Simulation summary

revPBE gives a two-dimensional crystal of 1T-hafnium disulphide (P-3m1, No. 164) (number of layers: 1) an electron affinity of 4.99 eV.